Simulation summary

Ta$_{2}$Au in P4$_{2}$/mnm | r2SCAN meta-GGA | minimum Ta–Ta interatomic distance 2.60 angstrom | minimum Au–Au interatomic distance 2.76 angstrom
Sr$_{3}$Zn$_{4}$Si$_{2}$ in C2/m | r2SCAN meta-GGA | minimum zinc–silicon bond distance d$_{min}$ 2.46 angstrom | minimum strontium–zinc bond distance d$_{min}$ 3.30 angstrom
K2Th2PuTe6 in C2/m | r2SCAN+rVV10 | minimum thorium–tellurium bond distance d$_{min}$ 3.14 angstrom | minimum plutonium–tellurium bond distance d$_{min}$ 3.20 angstrom | minimum potassium–tellurium bond distance d$_{min}$ 3.49 angstrom
MgCrO(PO$_{4}$) in C2/c | r2SCAN+U | minimum phosphorus–oxygen bond distance d$_{min}$ 1.54 angstrom | minimum chromium–oxygen bond distance d$_{min}$ 1.86 angstrom | minimum magnesium–oxygen bond distance d$_{min}$ 1.87 angstrom
RhPd$_{6}$Zn$_{5}$ in Cmmm | r2SCAN meta-GGA | minimum palladium–zinc bond distance d$_{min}$ 2.57 angstrom | minimum rhodium–palladium bond distance d$_{min}$ 2.70 angstrom
VCuGe$_{2}$ in P4/nmm | r2SCAN meta-GGA | minimum copper–germanium bond distance d$_{min}$ 2.45 angstrom | minimum Ge–Ge interatomic distance 2.54 angstrom | minimum vanadium–germanium bond distance d$_{min}$ 2.63 angstrom
Nb$_{6}$PtIn in Pm$\bar{3}$ | r2SCAN meta-GGA | minimum Nb–Nb interatomic distance 2.53 angstrom | minimum niobium–platinum bond distance d$_{min}$ 2.91 angstrom | minimum niobium–indium bond distance d$_{min}$ 2.95 angstrom
Ca2(SO4)2·H2O in P31 | r2SCAN meta-GGA | minimum hydrogen–oxygen bond distance d$_{min}$ 0.96 angstrom | minimum sulfur–oxygen bond distance d$_{min}$ 1.47 angstrom | minimum calcium–oxygen bond distance d$_{min}$ 2.35 angstrom